Relaxed structures from a DFT study of interstitial F at the coincidence interface of Al3Sc(111) with Si-terminated 3C-SiC(111)

They can include metastable forms and reference structures, such as a clean host or a free molecule. Learned potentials proposed many of the starting structures, and made any amorphous part.

A periodic cell (Al72C52FSc24Si52), relaxed in r2SCAN with the first 42 atoms held:
201
Lattice="11.5584 0 0 -5.7792 10.0099 0 -5.7792 3.3366 24.418" pbc="T T T"
Si -1.353 5.386 20.948
Si -3.546 7.731 20.938
Si -0.467 8.432 20.938
Si -5.741 10.021 20.948
Si -2.613 10.748 20.938
Si 0.468 11.504 20.948
Si 0.934 3.042 20.951
Si 4.047 3.822 20.981
Si -4.425 4.646 20.951
Si 1.764 6.127 20.981
Si -6.657 6.952 20.981
Si 2.645 9.213 20.951
Si -7.988 12.307 20.989
C -3.136 5.917 21.523
C -0.034 6.62 21.521
C -5.331 8.262 21.521
C -2.209 8.97 21.458
C 0.899 9.693 21.523
C -4.389 11.3 21.523
C -1.26 12.028 21.521
C -0.912 3.6 21.637
C 2.263 4.311 21.634
C -6.189 5.163 21.634
C 3.079 7.427 21.634
C -7.508 10.533 21.637
C -9.764 12.778 21.637
Sc -5.177 3.928 23.545
Al -2.055 3.921 23.535
Sc 0.688 4.052 23.545
Al -0.542 6.639 23.52
Al -5.061 8.692 23.52
Sc -7.916 8.92 23.545
Al -6.658 11.362 23.535
Al -9.471 11.628 23.535
Al -1.023 11.58 23.52
Al 3.391 4.073 23.639
Al -6.547 6.259 23.639
Al -3.393 6.317 23.55
Al 2.309 6.569 23.639
Al 0.681 9.271 23.55
Al -3.914 11.323 23.55
Sc -2.209 8.97 23.655
Al 2.151 1.393 1.448
Al 5.044 1.463 1.445
Al -0.752 6.419 1.441
Al -5.125 8.959 1.44
Al -0.74 1.397 1.509
Al 7.859 1.448 1.511
Sc 0.732 3.863 1.454
Al 3.627 3.945 1.508
Al -2.175 3.985 1.511
Sc 6.512 4.025 1.459
Al 2.104 6.404 1.513
Al -3.615 6.489 1.45
Al 4.993 6.494 1.512
Sc -2.204 8.95 1.483
Al 0.632 8.96 1.452
Sc 3.48 8.953 1.457
Al 0.702 2.238 3.821
Sc 3.593 2.247 3.803
Al 6.47 2.267 3.838
Sc 9.358 2.254 3.792
Al -0.744 4.752 3.834
Al 2.146 4.752 3.846
Al 5.025 4.776 3.849
Al 7.921 4.775 3.825
Al -2.198 7.258 3.828
Sc 0.675 7.259 3.808
Sc 6.472 7.279 3.807
Al -3.648 9.768 3.834
Al -0.751 9.767 3.834
Al 2.116 9.765 3.833
Al 5.009 9.759 3.842
Al 3.564 7.26 3.853
Al -0.742 3.078 6.136
Al 7.905 3.067 6.146
Al 2.139 3.083 6.178
Al 5.023 3.065 6.192
Sc -2.206 5.599 6.192
Al 0.689 5.589 6.2
Sc 3.581 5.578 6.246
Al 6.463 5.581 6.19
Al -3.64 8.088 6.184
Al -0.75 8.073 6.193
Al 2.144 8.071 6.202
Al 5.035 8.08 6.202
Sc -5.06 10.585 6.213
Al -2.188 10.588 6.195
Sc 0.687 10.556 6.215
Al 3.591 10.573 6.165
Al -2.193 3.841 8.39
Al 7.918 1.337 8.496
Al -0.712 1.4 8.483
Sc 6.445 3.843 8.537
Sc 0.651 3.922 8.529
Sc -2.192 8.91 8.533
Al 2.16 1.423 8.6
Al 5.038 1.357 8.591
Al 3.539 3.854 8.562
Al -3.676 6.413 8.564
Al -0.785 6.397 8.595
Al 2.128 6.395 8.611
Al 5.035 6.395 8.591
Al -5.055 8.905 8.585
Al 0.716 8.856 8.613
Sc 3.643 8.895 8.571
Al -3.469 4.624 10.613
Sc -2.157 2.196 10.674
Al 4.778 4.695 10.818
Al 6.553 2.064 10.907
Al 2.086 4.747 10.944
Al -2.262 7.23 10.901
Al -0.693 9.646 10.932
Al -6.406 9.832 10.939
Al -3.604 9.808 10.935
Sc 3.659 2.203 10.984
Al 0.693 2.357 10.988
Al -0.863 4.722 10.956
Sc 0.64 7.159 11.011
Al 3.612 7.184 10.975
Sc -5.105 7.255 10.958
Al 2.264 9.656 10.981
F -4.553 5.041 12.081
Si -2.202 2.33 13.379
Si 0.888 3.048 13.437
Si 4.015 3.877 13.418
Si -1.266 5.371 13.438
Si 1.822 6.157 13.426
Si 4.879 6.955 13.45
Si -3.501 7.686 13.421
Si -0.438 8.555 13.412
Si 2.649 9.288 13.446
Si -2.735 10.736 13.413
Si 0.442 11.61 13.415
Si -5.825 9.999 13.452
Si -4.433 4.662 13.761
C 4.414 2.056 13.998
C 0.031 6.716 14.005
C -5.313 8.206 14.045
C 7.549 2.875 14.094
C -0.857 3.599 14.101
C 2.241 4.366 14.053
C 5.335 5.154 14.115
C -3.06 5.9 14.103
C 3.117 7.462 14.07
C -2.217 8.983 14.057
C 0.88 9.816 14.07
C -7.571 10.529 14.107
C -4.473 11.263 14.075
Si 0.029 6.699 15.936
Si -1.353 12.064 15.933
Si -3.994 2.823 15.986
Si -0.875 3.598 15.968
Si 2.227 4.371 15.956
Si 5.314 5.14 16.007
Si -3.069 5.912 15.999
Si 3.126 7.457 15.966
Si -5.317 8.206 15.957
Si -2.215 8.988 15.952
Si 0.893 9.782 15.955
Si -7.548 10.53 15.971
Si -4.456 11.286 15.962
C -0.888 10.277 16.544
C 2.662 2.573 16.553
C 5.766 3.33 16.568
C -2.657 4.105 16.585
C 0.457 4.899 16.558
C 3.553 5.655 16.585
C -4.878 6.409 16.573
C -1.751 7.198 16.555
C 1.352 7.975 16.555
C -7.092 8.724 16.57
C -3.991 9.492 16.554
C 2.234 11.045 16.577
C -6.218 11.814 16.58
Si -3.985 9.498 18.448
Si -0.878 10.261 18.443
Si 2.679 2.565 18.455
Si 5.78 3.314 18.465
Si -2.658 4.095 18.47
Si 0.447 4.888 18.457
Si 3.561 5.646 18.479
Si -4.881 6.415 18.468
Si -1.766 7.187 18.451
Si 1.345 7.955 18.456
Si -7.085 8.727 18.463
Si 2.241 11.035 18.465
Si -6.216 11.81 18.465
C -3.553 7.695 19.037
C -0.426 8.46 19.035
C -2.65 10.786 19.035
C 0.891 3.096 19.063
C 4.013 3.849 19.081
C -4.446 4.595 19.066
C -1.34 5.38 19.053
C 1.788 6.154 19.082
C -6.663 6.926 19.083
C 2.7 9.236 19.064
C -5.762 10.025 19.055
C 0.47 11.531 19.054
C -7.99 12.314 19.091

A periodic cell (Al72C52FSc24Si52), relaxed in r2SCAN with the first 42 atoms held:
201
Lattice="11.5584 0 0 -5.7792 10.0099 0 -5.7792 3.3366 24.418" pbc="T T T"
Si -1.353 5.386 20.948
Si -3.546 7.731 20.938
Si -0.467 8.432 20.938
Si -5.741 10.021 20.948
Si -2.613 10.748 20.938
Si 0.468 11.504 20.948
Si 0.934 3.042 20.951
Si 4.047 3.822 20.981
Si -4.425 4.646 20.951
Si 1.764 6.127 20.981
Si -6.657 6.952 20.981
Si 2.645 9.213 20.951
Si -7.988 12.307 20.989
C -3.136 5.917 21.523
C -0.034 6.62 21.521
C -5.331 8.262 21.521
C -2.209 8.97 21.458
C 0.899 9.693 21.523
C -4.389 11.3 21.523
C -1.26 12.028 21.521
C -0.912 3.6 21.637
C 2.263 4.311 21.634
C -6.189 5.163 21.634
C 3.079 7.427 21.634
C -7.508 10.533 21.637
C -9.764 12.778 21.637
Sc -5.177 3.928 23.545
Al -2.055 3.921 23.535
Sc 0.688 4.052 23.545
Al -0.542 6.639 23.52
Al -5.061 8.692 23.52
Sc -7.916 8.92 23.545
Al -6.658 11.362 23.535
Al -9.471 11.628 23.535
Al -1.023 11.58 23.52
Al 3.391 4.073 23.639
Al -6.547 6.259 23.639
Al -3.393 6.317 23.55
Al 2.309 6.569 23.639
Al 0.681 9.271 23.55
Al -3.914 11.323 23.55
Sc -2.209 8.97 23.655
Al 2.126 1.411 1.444
Al 5.022 1.483 1.437
Al -0.777 6.436 1.444
Al -3.637 6.508 1.448
Al -5.148 8.976 1.436
Al 0.608 8.977 1.447
Al -0.766 1.416 1.507
Al 7.838 1.466 1.509
Sc 0.708 3.882 1.454
Al -2.196 4.006 1.512
Al 3.604 3.963 1.503
Sc 6.492 4.045 1.455
Al 2.077 6.423 1.502
Al 4.973 6.513 1.506
Sc -2.227 8.969 1.483
Sc 3.457 8.969 1.451
Al 0.652 2.28 3.822
Sc 3.548 2.281 3.788
Al 6.428 2.305 3.832
Sc 9.312 2.296 3.793
Al -0.792 4.79 3.837
Al 2.1 4.787 3.836
Al 4.985 4.812 3.838
Al 7.883 4.815 3.822
Al -2.243 7.295 3.834
Sc 0.631 7.295 3.803
Al 3.52 7.296 3.837
Sc 6.429 7.316 3.798
Al -3.692 9.802 3.83
Al -0.795 9.803 3.828
Al 2.073 9.802 3.824
Al 4.967 9.801 3.827
Al -0.826 3.136 6.154
Al 2.067 3.135 6.156
Al 4.955 3.114 6.178
Al 7.844 3.122 6.157
Sc -2.278 5.645 6.212
Al 0.616 5.639 6.19
Sc 3.513 5.633 6.211
Al 6.403 5.63 6.173
Al -3.716 8.133 6.192
Al -0.822 8.127 6.191
Al 2.074 8.126 6.187
Al 4.965 8.145 6.175
Sc -5.139 10.64 6.194
Al -2.258 10.631 6.172
Sc 0.628 10.61 6.204
Al 3.524 10.628 6.153
Al 4.967 1.41 8.539
Al 7.857 1.409 8.493
Al -0.817 1.477 8.481
Al 2.06 1.477 8.527
Al 3.484 3.93 8.514
Sc 6.375 3.9 8.526
Al -2.317 3.974 8.502
Sc 0.565 3.989 8.519
Al 4.996 6.531 8.489
Sc -2.277 8.974 8.545
Sc 3.552 8.971 8.539
Al -3.75 6.466 8.606
Al -0.865 6.474 8.586
Al 2.038 6.483 8.572
Al 0.632 8.932 8.612
Al -5.147 8.989 8.572
Al 4.878 4.956 10.626
Sc -2.275 2.279 10.707
Sc 3.504 2.225 10.806
Al 1.989 4.88 10.816
Al 6.471 2.022 10.89
Al -1.019 4.804 10.918
Al -2.407 7.287 10.938
Al -6.535 9.931 10.932
Al -3.714 9.882 10.908
Al 0.601 2.427 10.971
Al -3.901 4.705 10.986
Sc 0.523 7.229 11.005
Al 3.496 7.248 10.959
Sc -5.226 7.397 10.982
Al -0.814 9.711 10.961
Al 2.201 9.709 10.989
F 4.337 3.785 12.089
Si -2.185 2.3 13.405
Si 0.91 3.015 13.432
Si -1.258 5.352 13.43
Si 1.843 6.144 13.404
Si 4.894 6.898 13.436
Si -3.464 7.651 13.415
Si -0.416 8.549 13.417
Si 2.673 9.265 13.445
Si -5.789 9.96 13.44
Si -2.682 10.751 13.409
Si -4.363 4.609 13.466
Si 0.495 11.598 13.452
Si 4.067 3.841 13.788
C 0.055 6.694 13.988
C -5.285 8.162 14.013
C 4.458 2.041 14.097
C 7.595 2.832 14.119
C -0.827 3.58 14.097
C 2.274 4.339 14.062
C 5.381 5.125 14.124
C -3.029 5.883 14.077
C 3.138 7.437 14.062
C -2.194 8.981 14.053
C 0.906 9.795 14.081
C -7.534 10.496 14.1
C -4.443 11.238 14.068
Si 0.043 6.686 15.927
Si -5.294 8.182 15.942
Si -2.196 8.971 15.949
Si -3.966 2.811 15.982
Si -0.857 3.581 15.965
Si 2.236 4.36 15.984
Si 5.383 5.13 16.013
Si -3.056 5.882 15.963
Si 3.147 7.434 15.961
Si 0.921 9.763 15.966
Si -7.526 10.508 15.968
Si -4.436 11.266 15.959
Si -1.314 12.027 16
C -1.737 7.179 16.543
C -3.975 9.474 16.548
C 2.678 2.555 16.569
C 5.8 3.316 16.591
C -2.634 4.091 16.582
C 0.472 4.887 16.56
C 3.585 5.637 16.583
C -4.845 6.399 16.574
C 1.372 7.954 16.554
C -7.069 8.703 16.562
C -0.863 10.247 16.569
C 2.259 11.024 16.583
C -6.198 11.798 16.577
Si -1.756 7.176 18.443
Si -3.975 9.487 18.445
Si 2.687 2.555 18.466
Si 5.8 3.308 18.476
Si -2.644 4.088 18.465
Si 0.456 4.881 18.461
Si 3.578 5.636 18.479
Si -4.862 6.409 18.468
Si 1.358 7.941 18.456
Si -7.072 8.715 18.459
Si -0.863 10.242 18.457
Si 2.256 11.023 18.466
Si -6.205 11.8 18.462
C -3.54 7.689 19.037
C -0.415 8.445 19.039
C -2.641 10.776 19.037
C 0.898 3.089 19.066
C 4.025 3.841 19.085
C -4.431 4.59 19.07
C -1.33 5.373 19.053
C 1.801 6.144 19.082
C -6.649 6.918 19.083
C 2.712 9.224 19.064
C -5.753 10.017 19.053
C 0.483 11.52 19.059
C -7.979 12.307 19.091

A periodic cell (Al72C52FSc24Si52), relaxed in r2SCAN with the first 42 atoms held:
201
Lattice="11.5584 0 0 -5.7792 10.0099 0 -5.7792 3.3366 24.418" pbc="T T T"
Si -1.353 5.386 20.948
Si -3.546 7.731 20.938
Si -0.467 8.432 20.938
Si -5.741 10.021 20.948
Si -2.613 10.748 20.938
Si 0.468 11.504 20.948
Si 0.934 3.042 20.951
Si 4.047 3.822 20.981
Si -4.425 4.646 20.951
Si 1.764 6.127 20.981
Si -6.657 6.952 20.981
Si 2.645 9.213 20.951
Si -7.988 12.307 20.989
C -3.136 5.917 21.523
C -0.034 6.62 21.521
C -5.331 8.262 21.521
C -2.209 8.97 21.458
C 0.899 9.693 21.523
C -4.389 11.3 21.523
C -1.26 12.028 21.521
C -0.912 3.6 21.637
C 2.263 4.311 21.634
C -6.189 5.163 21.634
C 3.079 7.427 21.634
C -7.508 10.533 21.637
C -9.764 12.778 21.637
Sc -5.177 3.928 23.545
Al -2.055 3.921 23.535
Sc 0.688 4.052 23.545
Al -0.542 6.639 23.52
Al -5.061 8.692 23.52
Sc -7.916 8.92 23.545
Al -6.658 11.362 23.535
Al -9.471 11.628 23.535
Al -1.023 11.58 23.52
Al 3.391 4.073 23.639
Al -6.547 6.259 23.639
Al -3.393 6.317 23.55
Al 2.309 6.569 23.639
Al 0.681 9.271 23.55
Al -3.914 11.323 23.55
Sc -2.209 8.97 23.655
Al 2.15 1.418 1.446
Al 5.044 1.491 1.438
Al -0.752 6.441 1.437
Al -3.615 6.514 1.448
Al -5.125 8.985 1.44
Al 0.632 8.985 1.444
Al -0.739 1.421 1.512
Al 7.863 1.476 1.508
Sc 0.732 3.886 1.454
Al -2.174 4.01 1.51
Al 3.627 3.968 1.504
Sc 6.513 4.052 1.452
Al 2.104 6.428 1.504
Al 4.997 6.522 1.502
Sc -2.203 8.976 1.483
Sc 3.481 8.977 1.452
Al 0.699 2.292 3.828
Sc 3.591 2.297 3.795
Al 6.475 2.322 3.832
Sc 9.361 2.308 3.794
Al -0.746 4.8 3.833
Al 2.144 4.796 3.841
Al 5.027 4.827 3.833
Al 7.923 4.825 3.822
Al -2.2 7.307 3.827
Sc 0.675 7.305 3.791
Al 3.569 7.311 3.839
Sc 6.473 7.329 3.799
Al -3.652 9.819 3.827
Al -0.75 9.818 3.823
Al 2.121 9.815 3.822
Al 5.012 9.812 3.838
Al 5.032 3.145 6.178
Al 7.921 3.138 6.16
Al -0.748 3.157 6.161
Al 2.147 3.152 6.187
Al 0.695 5.65 6.18
Sc 3.592 5.643 6.219
Al 6.461 5.641 6.177
Sc -2.213 5.664 6.203
Al -0.744 8.143 6.167
Al 2.16 8.14 6.162
Al -3.649 8.156 6.177
Al 5.042 8.153 6.194
Sc 0.699 10.634 6.19
Sc -5.062 10.661 6.213
Al -2.191 10.656 6.167
Al 3.599 10.651 6.156
Al 7.931 1.445 8.498
Al -0.722 1.516 8.491
Al 4.997 1.511 8.482
Sc 6.463 3.93 8.539
Al -2.226 4.009 8.502
Al 2.172 6.479 8.53
Al 0.735 8.94 8.53
Sc -2.203 8.979 8.498
Sc 3.646 8.992 8.54
Al 2.147 1.514 8.611
Sc 0.669 4.036 8.552
Al 3.589 3.976 8.58
Al -3.726 6.483 8.551
Al -0.775 6.489 8.552
Al 5.042 6.478 8.587
Al -5.063 9.019 8.59
Al -0.656 9.918 10.612
Sc -2.173 2.337 10.699
Al -2.389 7.208 10.801
Sc 0.77 7.23 10.817
Al -0.88 4.859 10.95
Al 2.18 4.856 10.934
Al 3.633 7.272 10.908
Al -6.411 9.974 10.918
Al 6.559 2.163 10.953
Sc 3.67 2.328 10.968
Al 0.7 2.453 10.977
Al -3.765 4.736 10.987
Al 5.01 4.801 10.952
Sc -5.135 7.403 10.987
Al 2.313 9.793 10.956
Al -3.532 9.888 10.954
F -0.446 8.534 12.073
Si -2.218 2.293 13.4
Si 0.882 3.024 13.445
Si 4.001 3.864 13.423
Si -4.396 4.599 13.447
Si 1.787 6.145 13.416
Si 4.875 6.894 13.42
Si -3.481 7.632 13.414
Si 2.647 9.247 13.434
Si -5.818 9.964 13.433
Si -2.725 10.721 13.422
Si 0.449 11.596 13.447
Si -1.286 5.344 13.458
Si -0.437 8.485 13.784
C 4.411 2.037 14.006
C -5.306 8.161 14
C 7.56 2.82 14.114
C -0.861 3.57 14.11
C 2.22 4.349 14.054
C 5.347 5.116 14.055
C -3.058 5.869 14.08
C 0.016 6.686 14.09
C 3.113 7.428 14.053
C -2.216 8.957 14.1
C 0.877 9.775 14.107
C -7.567 10.488 14.097
C -4.471 11.233 14.073
Si -5.319 8.171 15.935
Si -1.351 12.05 15.939
Si -3.993 2.81 15.975
Si -0.88 3.572 15.975
Si 2.226 4.353 15.956
Si 5.339 5.108 15.955
Si -3.088 5.872 15.969
Si 0.024 6.65 15.999
Si 3.129 7.425 15.955
Si -2.238 8.967 15.998
Si 0.913 9.77 16.002
Si -7.546 10.502 15.965
Si -4.46 11.266 15.96
C 2.659 2.553 16.553
C 5.77 3.312 16.562
C -2.659 4.083 16.584
C 0.457 4.865 16.583
C 3.564 5.629 16.567
C -4.88 6.384 16.555
C -1.767 7.167 16.572
C 1.358 7.949 16.574
C -7.089 8.697 16.559
C -4.007 9.47 16.558
C -0.889 10.259 16.559
C 2.244 11.026 16.59
C -6.22 11.79 16.58
Si 2.679 2.553 18.455
Si 5.781 3.306 18.458
Si -2.66 4.084 18.467
Si 0.448 4.868 18.471
Si 3.567 5.63 18.467
Si -4.884 6.4 18.456
Si -1.775 7.17 18.46
Si 1.35 7.939 18.469
Si -7.084 8.71 18.457
Si -3.995 9.484 18.453
Si -0.878 10.25 18.453
Si 2.246 11.024 18.472
Si -6.218 11.796 18.465
C -3.559 7.684 19.039
C -0.427 8.447 19.038
C -2.654 10.774 19.035
C 0.891 3.08 19.068
C 4.014 3.838 19.079
C -4.447 4.586 19.064
C -1.341 5.366 19.059
C 1.793 6.139 19.084
C -6.662 6.914 19.079
C 2.704 9.225 19.068
C -5.767 10.014 19.056
C 0.472 11.523 19.055
C -7.989 12.306 19.093

A periodic cell (Al72C52FSc24Si52), relaxed in r2SCAN with the first 42 atoms held:
201
Lattice="11.5584 0 0 -5.7792 10.0099 0 -5.7792 3.3366 24.418" pbc="T T T"
Si -1.353 5.386 20.948
Si -3.546 7.731 20.938
Si -0.467 8.432 20.938
Si -5.741 10.021 20.948
Si -2.613 10.748 20.938
Si 0.468 11.504 20.948
Si 0.934 3.042 20.951
Si 4.047 3.822 20.981
Si -4.425 4.646 20.951
Si 1.764 6.127 20.981
Si -6.657 6.952 20.981
Si 2.645 9.213 20.951
Si -7.988 12.307 20.989
C -3.136 5.917 21.523
C -0.034 6.62 21.521
C -5.331 8.262 21.521
C -2.209 8.97 21.458
C 0.899 9.693 21.523
C -4.389 11.3 21.523
C -1.26 12.028 21.521
C -0.912 3.6 21.637
C 2.263 4.311 21.634
C -6.189 5.163 21.634
C 3.079 7.427 21.634
C -7.508 10.533 21.637
C -9.764 12.778 21.637
Sc -5.177 3.928 23.545
Al -2.055 3.921 23.535
Sc 0.688 4.052 23.545
Al -0.542 6.639 23.52
Al -5.061 8.692 23.52
Sc -7.916 8.92 23.545
Al -6.658 11.362 23.535
Al -9.471 11.628 23.535
Al -1.023 11.58 23.52
Al 3.391 4.073 23.639
Al -6.547 6.259 23.639
Al -3.393 6.317 23.55
Al 2.309 6.569 23.639
Al 0.681 9.271 23.55
Al -3.914 11.323 23.55
Sc -2.209 8.97 23.655
Al 5.034 1.481 1.448
Al -0.762 6.436 1.447
Al -5.135 8.975 1.447
Al -0.75 1.413 1.514
Al 2.14 1.41 1.455
Al 7.85 1.465 1.514
Sc 0.722 3.88 1.461
Al -2.185 4.003 1.516
Al 3.617 3.963 1.518
Sc 6.503 4.042 1.462
Al 2.095 6.422 1.516
Al -3.627 6.508 1.454
Al 4.984 6.51 1.518
Sc -2.214 8.968 1.49
Al 0.622 8.976 1.456
Sc 3.471 8.969 1.464
Al 0.683 2.27 3.833
Sc 3.574 2.279 3.816
Al 6.452 2.3 3.847
Sc 9.338 2.29 3.801
Al -0.765 4.786 3.844
Al 7.903 4.808 3.834
Al -2.218 7.293 3.839
Sc 0.655 7.291 3.819
Sc 6.455 7.31 3.82
Al -3.665 9.798 3.848
Al -0.771 9.8 3.845
Al 2.097 9.799 3.843
Al 2.13 4.785 3.856
Al 5.009 4.809 3.862
Al 3.547 7.291 3.864
Al 4.994 9.792 3.851
Al -0.779 3.127 6.153
Al 2.114 3.131 6.192
Al 5 3.114 6.215
Al 7.876 3.118 6.161
Al 0.658 5.638 6.213
Al 6.436 5.628 6.218
Sc -2.243 5.654 6.2
Al -3.675 8.131 6.215
Al -0.782 8.124 6.211
Al 2.116 8.119 6.21
Al 5.005 8.129 6.214
Sc -5.086 10.631 6.223
Al -2.215 10.63 6.208
Sc 0.659 10.605 6.228
Al 3.563 10.626 6.174
Sc 3.556 5.625 6.262
Al -2.244 3.923 8.403
Al 7.89 1.408 8.504
Al -0.752 1.457 8.484
Sc 0.628 3.978 8.534
Al 5.009 1.416 8.61
Al 2.138 1.485 8.613
Al 3.538 3.943 8.607
Sc 6.414 3.897 8.579
Al -0.826 6.445 8.609
Al 2.089 6.465 8.617
Al 5.001 6.467 8.615
Al 0.676 8.915 8.63
Al -5.099 8.975 8.605
Sc -2.229 8.956 8.567
Sc 3.599 8.969 8.57
Al -3.701 6.435 8.667
Sc -2.212 2.29 10.698
Al 6.503 2.11 10.934
Al -0.662 4.802 10.892
Al 2.12 4.832 10.937
Al 4.797 4.84 10.943
Al -6.483 9.946 10.94
Sc 3.642 2.288 11.008
Al 0.694 2.408 10.968
Al -4.131 4.748 11.029
Al 3.528 7.273 10.974
Sc -5.198 7.421 11.027
Al -2.367 7.37 10.972
Al -0.729 9.718 10.957
Al 2.243 9.736 11.011
Al -3.627 9.915 10.95
Sc 0.567 7.214 11.05
F -2.372 4.309 11.428
Si -2.206 2.236 13.42
Si 0.897 3.034 13.426
Si 4.022 3.872 13.432
Si 1.831 6.151 13.443
Si 4.883 6.897 13.444
Si -3.468 7.645 13.424
Si -0.427 8.555 13.438
Si -5.805 9.96 13.444
Si -2.719 10.725 13.42
Si 0.46 11.59 13.446
Si -4.42 4.607 13.486
Si -1.215 5.419 13.49
Si 2.662 9.255 13.458
C 4.42 2.043 14.003
C 0.066 6.729 14.041
C -5.293 8.162 14.004
C 7.573 2.817 14.111
C -0.857 3.589 14.065
C 2.239 4.352 14.053
C 5.35 5.124 14.088
C -3.031 5.879 14.07
C 3.131 7.438 14.074
C -2.208 8.973 14.063
C 0.893 9.796 14.085
C -7.546 10.476 14.122
C -4.466 11.245 14.067
Si -5.304 8.177 15.94
Si -1.343 12.054 15.937
Si -3.983 2.807 15.975
Si -0.877 3.587 15.953
Si 2.234 4.359 15.956
Si 5.346 5.114 15.974
Si -3.07 5.881 15.961
Si 0.041 6.696 15.961
Si 3.14 7.435 15.971
Si -2.207 8.974 15.956
Si 0.907 9.769 15.97
Si -7.536 10.503 15.982
Si -4.45 11.272 15.957
C -3.988 9.476 16.545
C -0.881 10.265 16.548
C 2.667 2.56 16.551
C 5.779 3.314 16.564
C -2.65 4.09 16.576
C 0.461 4.886 16.556
C 3.571 5.635 16.576
C -4.865 6.39 16.557
C -1.749 7.181 16.551
C 1.368 7.964 16.569
C -7.075 8.701 16.57
C 2.248 11.025 16.587
C -6.211 11.803 16.573
Si -1.765 7.177 18.447
Si -3.983 9.488 18.443
Si -0.873 10.253 18.445
Si 2.683 2.557 18.454
Si 5.787 3.307 18.459
Si -2.653 4.088 18.462
Si 0.45 4.879 18.456
Si 3.571 5.634 18.472
Si -4.874 6.404 18.457
Si 1.354 7.947 18.465
Si -7.076 8.714 18.463
Si 2.248 11.025 18.468
Si -6.212 11.805 18.461
C -3.551 7.688 19.035
C -0.422 8.452 19.036
C -2.648 10.778 19.033
C 0.894 3.089 19.063
C 4.018 3.841 19.08
C -4.441 4.588 19.063
C -1.337 5.372 19.053
C 1.795 6.144 19.081
C -6.656 6.916 19.082
C 2.709 9.227 19.069
C -5.759 10.02 19.053
C 0.476 11.524 19.055
C -7.985 12.309 19.091
